DFT results

* NbW4Mo (space group C2/m): DFT (PBEsol) bulk modulus B0 293 GPa